ordered MgSiAs1.5P0.5 (space group C2) was studied in HSE06 hybrid DFT, where its theoretical minimum vertical gap between the valence and conduction bands equals 1.83 eV. Within r2SCAN+rVV10, iridium diselenide (space group P-1) (spin-restricted) is found to have a theoretical band gap E_g of 0.22 eV. In the lab, IrSe2 (orthorhombic, Pnma) shows an optical gap of 1.0 eV (polycrystal, p-type, approximate value). Within r2SCAN meta-GGA, Ru3O4 (space group P2/m) is found to have a cell volume per atom of 11.0 Å³ per atom. NbNSe (space group R-3m) was studied in r2SCAN+rVV10, where its bulk modulus B_0 equals 64 GPa. Within r2SCAN meta-GGA, AlRh3O6 (space group R3) is found to have a cell volume per atom of 10.1 Å³ per atom. Within r2SCAN meta-GGA, TiMn2GeC (space group Cmcm) is found to have a cell volume per atom of 12.4 Å³ per atom. Within HSE06 hybrid DFT, AIS (space group Fd-3m) is found to have a theoretical band gap E_g of 0.79 eV. In experiments on AgInS2 (orthorhombic), the band gap is 1.98 eV (bulk value). Within r2SCAN meta-GGA, Nb15Al3Sn2 (space group P4_2/m) is found to have a formation energy from the elements of -0.23 eV per atom.